DFT results

Task: estimate the r2SCAN meta-GGA result for a neutral Ti-on-Nb antisite defect in NbTiCN [P$\bar{1}$] (32-atom cell).
Answer: mean density of states in a window of roughly ±0.4 eV centred on E$_F$ 0.339 states/eV per atom

Task: estimate the WC result for Zr$_3$HfSi$_3$Ge [Pm].
Answer: mean density of states in a window of roughly ±0.4 eV centred on E$_F$ 0.301 states/eV per atom

Q: What does DFT-LDA give for Pd substituting for Cu in Cu$_2$BaAs$_2$ [I4/mmm] (1 in 10)?
A: The mean density of states in a window of roughly ±0.4 eV centred on E$_F$ is 0.438 states/eV per atom.

Task: estimate the r2SCAN meta-GGA result for the neutral N vacancy (site 1 of 4) in Hf$_8$N$_5$ [P$\bar{4}$m2] (26-atom cell).
Answer: mean density of states in a window of roughly ±0.4 eV centred on E$_F$ 0.492 states/eV per atom

Q: What does optB86b-vdW give for Pb substituting for Nb (site 1 of 2) in Nb$_4$Ta$_2$CN$_2$ [C2] (25% Pb)?
A: The mean density of states in a window of roughly ±0.4 eV centred on E$_F$ is 0.474 states/eV per atom.

Q: What does DFT (PBE) give for W substituting for Mo in GaMo$_2$C MAX phase [P6$_3$/mmc] (25% W)?
A: The mean density of states in a window of roughly ±0.4 eV centred on E$_F$ is 0.584 states/eV per atom.

Q: What does DFT (PBE) give for the neutral Ga vacancy in Ga$_2$Y [P6/mmm] (24-atom cell)?
A: The mean density of states in a window of roughly ±0.4 eV centred on E$_F$ is 0.551 states/eV per atom.

Q: What does DFT (PBE) give for Ta$_6$C$_5$Si [C2/m]?
A: The mean density of states in a window of roughly ±0.4 eV centred on E$_F$ is 0.363 states/eV per atom.

Task: estimate the DFT (PBEsol) result for a neutral Co-on-Ni antisite in CoNiSi4 [P4/mmm] (24-atom cell).
Answer: mean density of states in a window of roughly ±0.4 eV centred on E$_F$ 0.222 states/eV per atom

Q: What does r2SCAN meta-GGA give for Ag$_3$CaLi$_2$ [P$\bar{3}$m1]?
A: The mean density of states in a window of roughly ±0.4 eV centred on E$_F$ is 0.356 states/eV per atom.

Q: What does r2SCAN meta-GGA give for Pb substituting for Bi in BiRh$_2$ [Fm$\bar{3}$m] (1 in 8)?
A: The mean density of states in a window of roughly ±0.4 eV centred on E$_F$ is 0.530 states/eV per atom.

Q: What does r2SCAN meta-GGA give for a neutral Ge-on-Si antisite defect (site 4 of 6) in Si$_2$CGe [Cm] (36-atom cell)?
A: The mean density of states in a window of roughly ±0.4 eV centred on E$_F$ is 0.165 states/eV per atom.

Q: What does DFT (PBE) give for a neutral C interstitial in hP12-WB2 [P63/mmc] (48-atom cell)?
A: The mean density of states in a window of roughly ±0.4 eV centred on E$_F$ is 0.279 states/eV per atom.

Q: What does r2SCAN meta-GGA give for Ga substituting for Sb in cuprostibite (Cu$_2$Sb) (1 in 8)?
A: The mean density of states in a window of roughly ±0.4 eV centred on E$_F$ is 0.302 states/eV per atom.

Task: estimate the DFT (PBE) result for the neutral As vacancy in modderite (CoAs) (32-atom cell).
Answer: mean density of states in a window of roughly ±0.4 eV centred on E$_F$ 0.581 states/eV per atom

Task: estimate the PBE+D3(BJ) result for Hg substituting for In (next to 9 Al, 4 Cu and 2 In) in AlInCu [Amm2] (25% Hg).
Answer: mean density of states in a window of roughly ±0.4 eV centred on E$_F$ 0.355 states/eV per atom

Q: What does DFT (PBE) give for Ni$_3$PtFe$_4$ [Cmmm]?
A: The mean density of states in a window of roughly ±0.4 eV centred on E$_F$ is 0.757 states/eV per atom, the spin polarisation in the vicinity of the Fermi level is -43.97 % and the largest atomic spin magnetic moment is 2.733 μB.

Q: What does DFT (PBE) give for NiRuZrSi$_2$ [F222]?
A: The mean density of states in a window of roughly ±0.4 eV centred on E$_F$ is 0.502 states/eV per atom.

Q: What does DFT (PBEsol) give for a neutral Ti-on-Zr antisite defect in Ti$_3$Zr$_2$N$_5$ [C2/m] (30-atom cell)?
A: The mean density of states in a window of roughly ±0.4 eV centred on E$_F$ is 0.410 states/eV per atom.

Q: What does LAK give for a neutral W-on-Ti antisite in WTiC2 [R-3m] (28-atom cell)?
A: The mean density of states in a window of roughly ±0.4 eV centred on E$_F$ is 0.323 states/eV per atom.

Q: What does DFT (PBE) give for SrLi$_4$ [P6$_3$/mmc]?
A: The mean density of states in a window of roughly ±0.4 eV centred on E$_F$ is 0.638 states/eV per atom.

Task: estimate the DFT (PBE) result for CoAl7 [P-6m2].
Answer: mean density of states in a window of roughly ±0.4 eV centred on E$_F$ 0.483 states/eV per atom, spin polarisation in the vicinity of the Fermi level -5.96 % and largest atomic spin magnetic moment 0.388 μB

Task: estimate the DFT (PBEsol) result for Ni$_4$Fe$_3$ [R$\bar{3}$m].
Answer: mean density of states in a window of roughly ±0.4 eV centred on E$_F$ 1.081 states/eV per atom, spin polarisation in the vicinity of the Fermi level -38.51 % and largest atomic spin magnetic moment 2.440 μB

Q: What does r2SCAN meta-GGA give for Hf substituting for Mo in CrMoC$_2$ [P6$_3$/mmc] (1 in 8)?
A: The mean density of states in a window of roughly ±0.4 eV centred on E$_F$ is 0.383 states/eV per atom.

Q: What does PBE+D3(BJ) give for Sc substituting for Sn in Sn$_2$TaSe$_6$ [P$\bar{3}$m1] (1 in 8)?
A: The mean density of states in a window of roughly ±0.4 eV centred on E$_F$ is 0.330 states/eV per atom.

Task: estimate the r2SCAN meta-GGA result for a neutral In-on-Sb antisite defect in AlInNSb [P3m1] (36-atom cell).
Answer: mean density of states in a window of roughly ±0.4 eV centred on E$_F$ 0.175 states/eV per atom

Q: What does DFT-LDA give for WNbSe$_4$ [P$\bar{6}$m2]?
A: The mean density of states in a window of roughly ±0.4 eV centred on E$_F$ is 0.391 states/eV per atom.

Task: estimate the DFT (PBEsol) result for PdIrSi$_2$ [Pmm2].
Answer: mean density of states in a window of roughly ±0.4 eV centred on E$_F$ 0.303 states/eV per atom

Task: estimate the r2SCAN meta-GGA result for a neutral native N interstitial in In$_2$NP [P3m1] (36-atom cell).
Answer: mean density of states in a window of roughly ±0.4 eV centred on E$_F$ 0.204 states/eV per atom

Task: estimate the r²SCAN+SOC result for Sr substituting for La in alpha-ThSi2-type LaSi2 [I41/amd] (1 in 10).
Answer: mean density of states in a window of roughly ±0.4 eV centred on E$_F$ 0.410 states/eV per atom

Task: estimate the DFT (PBEsol) result for W substituting for Ta (site 2 of 2) in NbTa$_4$C$_5$ [C2/m] (1 in 12).
Answer: mean density of states in a window of roughly ±0.4 eV centred on E$_F$ 0.332 states/eV per atom

Q: What does r2SCAN meta-GGA give for a neutral Zr-on-Ta antisite in ZrTaC2 [R-3m] (28-atom cell)?
A: The mean density of states in a window of roughly ±0.4 eV centred on E$_F$ is 0.255 states/eV per atom.